Calculated properties

reaction Al(CH3)2(Cp)* → Al(CH3)(Cp)* + CH3* on Al-terminated D023-ZrAl3(110) by r2SCAN+rVV10//rev-vdW-DF2 (remark: the same calculation in rev-vdW-DF2 missed its lab check; the saddle has no imaginary mode on a rigid slab; the top lies below the separated reactants or products) → forward activation barrier from the adsorbed reactant 0.02 eV, E_TS relative to the gas-phase reactant -1.57 eV
amorphous As2Se3, one H2 molecule by rev-vdW-DF2 on r2SCAN+rVV10 geometries (remark: not checked against measurements; a learned potential made the glass; in some cells a lower path may be missing, or the top is approximate, as no saddle converged) → median percolation barrier for permeation through 5 glass cells, each measured from the free gas 0.45 eV, migration barrier from the lowest-energy site to the highest saddle point on the most favorable path through the glass, median across 5 simulation cells 0.53 eV
antipolar orthorhombic (Pbca) ZrO2 with K on 6.25% of the cation sites and compensating vacancies on 4.69% of the O sites, stress-free, one quasi-random Zr30K2O61 cell by r2SCAN+rVV10 (remark: not checked against measurements) → pseudocubic lattice parameter, shortest axis 5.022 Å, second-longest pseudocubic lattice parameter 5.150 Å, largest pseudocubic lattice parameter 5.276 Å
gas-phase ion-pair formation e⁻ + V(NtBu)F3 → V(NtBu)F2⁺ + F⁻ + e⁻ by ωB97M-V//ωB97X-D3(BJ) (remark: not checked against measurements) → thermochemical reaction threshold ΔE(0 K) 10.34 eV
(101) surface of α-cristobalite SiO₂ with 4.9 Q³ silanols/nm², band of the torsion of OH bonded to Si (mixed with the bend of OH bonded to Hf; the lower in wavenumber of 2 such; one mode per cell) at the reacting site after the step Hf-O-H* + InMe3 → Hf-O-InMe2* + CH4 (earlier: HfCl4 binds at O-H and loses Cl as HCl, then H2O replaces the grafted group's Cl with OH, releasing HCl (three times)), simulation cell of 1.6 nm² by r2SCAN+rVV10 (remark: such values missed their lab check in r2SCAN+rVV10; the product may have lower forms) → harmonic vibrational frequency 788 cm^-1
amorphous InGaZnO_x (In/Ga/Zn molar ratio 4/1/1), Ga atom (bonded to 4 O; 3.76 Å from the defect) at an O vacancy holding one H (charge -1; as H on metal; the missing O was bonded to 3 In; nearest metals In at 1.4 Å, In at 2.2 Å, In at 2.6 Å, In at 3.6 Å and Ga at 3.8 Å) by r2SCAN (remark: not checked against measurements; a learned potential made the glass; metals trap two of the electrons, and in HSE06 such forms are almost never as stable as charge +1; includes a lasting rearrangement of the glass; without the cell's charged background, about 0.2 eV higher per unit of positive charge; with the core hole its sign may differ) → initial-state contribution to the Ga 1s binding energy shift from the average over Ga atoms in the defect-free film 0.03 eV, initial-state Ga 1s core-level shift (CLS) from the same atom's binding energy in the pristine structure -0.10 eV
ZrO₂ in the polar orthorhombic Pca2_1 phase, (101) orientation, +1% biaxial strain, uniform P reversal, polar ↔ spacer layer exchange by HSE06 on r2SCAN+rVV10 geometries (remark: another path to the same state is lower) → calculated bandgap (at the transition state) 6.05 eV
CuInP₂Se₆ (monolayer, CuInP₂S₆-type), ε_biaxial = +4%, homogeneous +P to −P switching, clamped cell by r2SCAN+rVV10 (remark: not checked against measurements) → polarisation switching barrier 136.49 meV per 10-atom cell
gaseous SbO, name: antimony monoxide by binary-encounter-Bethe (BEB) theory on Hartree-Fock orbitals with an ωB97M-V threshold (remark: this method missed its lab check) → σ_max (total electron-impact ionization) 5.83 Å²
pristine (1̄11) facet of m-HfO₂, C atom (bonded to 3 H and N; one of 3 alike) of intact adsorbed NMe3, adsorbate coverage of 0.76 per nm² by r2SCAN ΔSCF on r2SCAN+rVV10 geometries (remark: not checked against measurements) → core-level C 1s binding-energy shift (relative to C bonded to 3 H and N in gaseous NMe3) -0.01 eV, initial-state part of the C 1s shift (relative to C bonded to 3 H and N in gaseous NMe3) 1.37 eV, final-state (screening) part of the C 1s shift (relative to C bonded to 3 H and N in gaseous NMe3) -1.38 eV
Mo2C in Pbcn, Mn migration by the vacancy mechanism, on Mo's site, paired with a vacancy of Mo, axes a < c < b by PBEsol on r2SCAN geometries (remark: not checked against measurements) → solute–vacancy binding enthalpy at 0 K (positive when the pair is bound) 0.21 eV
reaction Rh(EtCp)(chd)* → Rh(cyclo[C(CHCH3)CHCHCHCH])(chd)* + H* on Rh(211) precovered with 7.3 CO per nm², 1.78 nm² cell, chd: 1,3-cyclohexadiene by harmonic transition-state theory on RPBE//rev-vdW-DF2 (remark: may be too fast, as any rise to the separated fragments isn't counted) → log10 of the reactive uptake coefficient at 300 °C, excluding site blocking by the layer -24.0
a shorted capacitor of tetragonal (P4mm) PbTiO3 (001) on SrO-ended SrRuO3(001) and under SrO-ended SrVO3(001), 17 cation planes thick, ending in TiO2, cubic perovskite SrRuO3 and cubic perovskite SrVO3 strained to fit the film, abrupt single-domain model, polarized away from the top interface, reached by spontaneous reversal from the opposite polarity, planes counted from the interface that the polarization points away from by r2SCAN+rVV10 (remark: not checked against measurements) → out-of-plane polar off-centering of cations relative to anions in cation plane 7 0.22 Å, out-of-plane polar off-centering of cations relative to anions in cation plane 8 0.27 Å, out-of-plane polar off-centering of cations relative to anions in cation plane 9 0.22 Å, out-of-plane polar off-centering of cations relative to anions in cation plane 10 0.27 Å, out-of-plane polar off-centering of cations relative to anions in cation plane 11 0.22 Å, out-of-plane polar off-centering of cations relative to anions in cation plane 12 0.27 Å
reaction Ni(dmap)2(g) + 4 SiH3Cl(g) → NiSi2(s) + Hdmap(g) + CH3N(CH3)CH2C(CH3)O(g) + 2 SiH2Cl2(g) + 4 H2(g), Hdmap: 1-dimethylamino-2-propanol, dmap: 1-dimethylamino-2-propoxide by RPBE//rev-vdW-DF2 (remark: this method missed its lab check, putting depositions too far uphill) → electronic reaction energy ΔE_r -1.65 eV, free energy change of the reaction at 200 °C, 1 bar of each gas -3.87 eV, free energy change of the reaction at 300 °C, 1 bar of each gas -4.29 eV, free energy change of the reaction at 400 °C, 1 bar of each gas -4.71 eV
a-GaZnO (Ga:Zn = 5:1), H atom (of a hydroxyl; nearest O at 0.970 and 1.90 Å; its O has Ga at 1.92 Å (which has 5 O), Ga at 2.17 Å (5 O)) at interstitial H (charge -1; as a hydroxyl; nearest metals Ga at 2.3 Å, Ga at 2.3 Å, Zn at 3.0 Å, Ga at 3.0 Å and Ga at 3.1 Å) by r2SCAN (remark: such values missed their lab check, which had only other elements; a learned potential made the glass; the structure isn't a minimum in HSE06; metals trap two of the electrons) → ²H quadrupolar coupling constant (C_Q) 0.276 MHz, electric-field-gradient (EFG) asymmetry η 0.10
Si(100)-(2×1), with one OH and one H on each dimer, and every OH on the same side of the row, C atom (in C6H19AlN3; bonded to 3 H and N; C-N 1.45 Å; one of 4 alike) of reacted Al(NMe2)3 (turned into C6H19AlN3 (with H from the slab, on O)), coverage 0.85 per nm² by PBEsol ΔSCF on r2SCAN+rVV10 geometries (remark: its lab check passed, but had no case like this; the surface is metastable, as it has a lower form; other products may be lower) → C 1s BE (vs. E_vac of the adsorbate-free surface, one-point calibration to experiment) 290.19 eV
fluorinated hexagonal La2O3(0001), with 15.0 F per nm², band of the La-F stretch of F bonded to three La (mixed with the symmetric La-F stretch of F bonded to two La; antisymmetric La-F stretch of F bonded to three La; one mode per cell), simulation cell of 1.2 nm² by r2SCAN+rVV10 (remark: one of several forms of this termination) → avg. bond length (stretching bonds) 2.416 Å, Cartesian force constant of the bonded pair projected onto the bond axis 3.4 eV/Å²
a-InGaO (In:Ga = 1:2), O atom (bonded to 1 In and 2 Ga; 2.78 Å from the defect) at an O vacancy (charge 0; the missing O was bonded to 1 In and 3 Ga; nearest metals Ga at 1.6 Å, Ga at 1.7 Å, Ga at 2.3 Å, In at 2.7 Å and Ga at 3.2 Å) by HSE06 on r2SCAN geometries (remark: such values missed their lab check; a learned potential made the glass) → C_Q(¹⁷O) 5.76 MHz
diamond-cubic Ge in Fd-3m, C on Ge's site next to interstitial H, at the measured lattice, charge 0, spin 1/2, about C3v symmetry, nucleus: Ge with 4 Ge at 2.41 to 2.45 Å, 2.41 Å from the atom with the most spin, mean of 3 alike by r2SCAN on HSE06 geometries → Voronoi atomic spin population ρ 0.018 electrons
2H-WS2 in P63/mmc, N on S's site next to interstitial H, 2H polytype, at the measured lattice, charge 0, C3v symmetry, local vibrational mode: the highest of 4, mainly a stretch of N-H by r2SCAN → harmonic frequency shift on replacing the defect's hydrogen with deuterium -928.9 cm^-1, harmonic H/D frequency ratio with the defect's H replaced by D 1.366, isotopic shift in harmonic frequency on replacing the defect's ¹⁴N with ¹⁵N -7.9 cm^-1
InGaZnO₄ with an amorphous structure, O atom (bonded to 1 In, 1 Ga and 2 Zn; 3.98 Å from the defect) at an O vacancy with one H 2.3 Å away (charge -1; as H on metal; the missing O was bonded to 3 In and 1 Ga; the metals nearest to the vacant site are In at 1.9 Å, In at 1.9 Å, Ga at 2.1 Å, In at 2.6 Å and Ga at 3.6 Å) by HSE06 on r2SCAN geometries (remark: such values missed their lab check; a learned potential made the glass; it may ionize in a larger cell; metals trap two of the electrons, and in HSE06 such forms are almost never as stable as charge +1) → C_Q(¹⁷O) 2.33 MHz
formation of Ir(CH₂CHCH₂)(CO)₂* and CO* from Ir(CH₂CHCH₂)(CO)₃* on iridium (211) precovered with CH₂CHCH₂ at an areal density of 2.2 × 10¹⁴ cm⁻², A = 1.82 nm² by RPBE//rev-vdW-DF2 → E_TS relative to the gas-phase reactant 0.01 eV
a-InZnO (In:Zn = 2:1), In atom (bonded to 5 O; 3.12 Å from the defect) at interstitial H (charge -1; as H on metal; nearest metals Zn at 1.7 Å, In at 1.9 Å, In at 2.7 Å, In at 3.1 Å and In at 3.2 Å) by HSE06 on r2SCAN geometries (remark: such values missed their lab check, which had only other elements; a learned potential made the glass; usually not the lowest form at this charge) → nuclear quadrupole interaction constant C_Q(¹¹⁵In) 56 MHz
Cl-substituted anatase TiO₂(001), with 3.1 O/nm² of the initially bare surface replaced by 2 Cl per O, cell area 1.28 nm² by r2SCAN+rVV10 (remark: a rebuilt layer, which a real surface needn't reach; from a provisional projection; the starting surface has a lower form) → mean Cl-Ti ICOHP for added Cl bonded to 1 Ti -4.58 eV, average covalent bond order ICOBI between Cl and Ti for newly added Cl bonded to 1 Ti 0.95